Calculated properties

According to r2SCAN, the lanthanum-carbon pair (La_Al–C_Al) in alpha-Al2O3 (charge +1, C1 symmetry, local vibrational mode: the 2nd highest of 3) (remark: its lab check passed, but had no case like this) has a harmonic vibrational frequency of 1400 1/cm and a harmonic wavenumber ν̃ with the defect's carbon-12 atom replaced by carbon-13 of 1359 1/cm.
According to r²SCAN ΔSCF, S on O's site next to Sn on Hf's site in monoclinic HfO2 (P21/c) (charge 0, on the O site with 3 Hf at 2.04 to 2.14 Å, atom: S with 1 Sn at 2.31 Å, 4 Hf at 2.43 to 3.12 Å and 6 O at 2.69 to 2.89 Å, part of the defect) (remark: such values missed their lab check, which had only other elements) has a S 2p core-level shift with respect to S_O in the 0 charge state of 0.49 eV, a S 2p initial-state CLS vs. S_O (q = 0) of 0.58 eV and a final-state relaxation contribution to the S 2p BE shift (reference: S on the O sublattice at charge 0) of -0.09 eV.
At the HSE06 level, the vacancy-magnesium pair (V_O–Mg_Si) in alpha-quartz SiO2 (N↑ − N↓ equivalent to 0 μB at q = 0 and 1 μB at q = -1, higher-lying local minimum at q = 0) (remark: it has rearranged away from the named sites) shows a (0/-) charge transition level above the VBM of 4.21 eV and a (0/-) charge transition level below the CBM of 3.61 eV.
According to harmonic transition-state theory on r²SCAN+rVV10//rev-vdW-DF2, the reaction Ir(MeCp)(chd)* → Ir(chd)* + (MeCp)* on Ir(211) precovered with 7.7 CO per nm² (1.82 nm² cell, chd: 1,3-cyclohexadiene) (remark: the same calculation in rev-vdW-DF2 missed its lab check on clean surfaces' barriers; any barrier to entering the layer is left out; may be too fast, as any rise to the separated fragments isn't counted) has a decadic logarithm of the reactive sticking coefficient at 300 °C in the absence of blocking by the layer of 0.0.
At the HSE06 on r²SCAN geometries level, a Ga atom (bonded to 4 O; 3.80 Å from the defect) at interstitial H (charge -1; as a hydroxyl; nearest metals Zn at 2.3 Å, Zn at 2.4 Å, Ga at 2.6 Å, Zn at 2.9 Å and Ga at 2.9 Å) in gallium zinc oxide (amorphous, 1 Ga per 1 Zn) (remark: such values missed their lab check; a learned potential made the glass; metals trap two of the electrons; includes a lasting rearrangement of the glass) shows a ⁷¹Ga quadrupolar coupling constant C_Q of 16.9 MHz.
At the r2SCAN level, C1 Nb1 (Fm-3m) ([111] tensile deformation with full transverse and shear relaxation) (remark: past the first instability in r2SCAN) shows a d(Nb–C) of the most stretched bond at tensile strain ε = 12.5% of 2.302 angstrom, a d(Nb–C) of the most stretched bond at tensile strain ε = 15% of 2.317 angstrom, a d(Nb–C) of the most stretched bond at tensile strain ε = 17.5% of 2.332 angstrom, a d(Nb–C) of the most stretched bond at tensile strain ε = 20% of 2.348 angstrom, a d(Nb–C) of the most stretched bond at tensile strain ε = 22.5% of 2.364 angstrom and a d(Nb–C) of the most stretched bond at tensile strain ε = 25% of 2.379 angstrom.
At the RPBE//rev-vdW-DF2 level, CH2 adsorbed on the (110) face of molybdenum already covered with 2.3 cyclopentadienyl ligands per square nanometer (slab cell with a surface area of 1.75 nm²) (remark: the same calculation in rev-vdW-DF2 missed its lab check on clean surfaces; the clean surface's cell may differ in width) shows a change in adsorbate binding energy from the clean surface (positive = weakened, negative = strengthened) of 0.19 eV.
At the HSE06 on r²SCAN geometries level, an O atom (bonded to 3 Ga at 1.82 to 2.15 Å) in indium gallium oxide (amorphous, 1 In per 2 Ga) (defect-free, melt-quenched sample 6) (remark: such values missed their lab check; a learned potential made the glass) shows a ¹⁷O C_Q of 5.88 MHz.
According to r2SCAN, an isolated 3.89 nm thick (010) slab of Hf1 Si2 (Cmcm) (26 atomic planes, both surfaces ending in Si 2.10 Å above the adjacent Hf plane as cut, current in the [001] direction at 300 K, from atomic-sphere projections) has a proportion of the total ballistic conductance G_bal in atomic plane 1 from the top (a plane of silicon) of 9.0 %, a proportion of the total ballistic conductance G_bal in atomic plane 2 from the top (a plane of hafnium) of 8.5 %, a proportion of the total ballistic conductance G_bal in atomic plane 3 from the top (a plane of silicon) of 1.5 %, a proportion of the total ballistic conductance G_bal in atomic plane 4 from the top (a plane of silicon) of 1.2 %, a proportion of the total ballistic conductance G_bal in atomic plane 5 from the top (a plane of hafnium) of 5.1 % and a proportion of the total ballistic conductance G_bal in atomic plane 6 from the top (a plane of silicon) of 2.0 %.
According to HSE06, a potassium dopant on an aluminum site (K_Al) in ordered Ga0.125Al0.875N (Cm) (ordered-alloy cell, site 2a, N coordination number 4, mean interatomic distance to these N atoms 1.90 Å) (remark: a lower state may be missing; a further charge may be stable) has a lower end of the stable charge-state range of -2 e.
At the r²SCAN ΔSCF on HSE06 geometries level, an O atom (bonded to 2 Si at 1.61 to 1.65 Å with an angle of 138°; 3.3 Å from the defect's centre; 0.4 Å into the amorphous SiO2 from the interface) at a Si dangling bond (backed by three Si, a centre of the Pb family) (charge 0; spin moment 1 μB; 1.0 Å into the Si0.75Ge0.25 from the interface) in a stack of SiO2 on (110)-oriented Si0.75Ge0.25 strained to match the silicon lattice (remark: atoms' shifts narrowly missed their lab check; one small model of the interface; the mean of any spin-split line) shows an O 1s core-level shift (CLS) referenced to the same atom in the defect-free cell of -0.01 eV.
According to DD-r²SCAN, interstitial O next to interstitial O in InGaZnO4 (P2/m) (with its cations ordered, net spin 1 μB at charge +1 and 0 μB at charge 0) (remark: one charge is never the lowest (negative U); the pair isn't bound at some charges; such values missed their lab check) has a vertical transition energy for radiative electron capture, initial charge state +1 of 0.93 eV, an E_opt (vertical), electron photoionization to the conduction band from charge 0 of 4.07 eV and a vertical optical ionization energy, hole to the valence band, initial charge state +1 of 3.15 eV.